{"formula": "interstitial C at the asymmetric 64° grain boundary (8 -9 1 12)/(3 2 -5 -18) in hcp Ru", "case": "site ranked 2 of 106 from the most stable by a learned potential, 0.8 solute atoms per nm²", "xc": "r2SCAN meta-GGA", "minimum C-Ru internuclear distance [Å]": 2.05, "q_Bader(C solute) [e]": -0.78, "carbon solute atomic volume from Voronoi tessellation [Å^3]": 10.5}